| Compound | Space group | Theory | Heat of formation [eV per atom] |
|---|---|---|---|
| LiAg | I41/amd | DFT-PBE | -0.20 |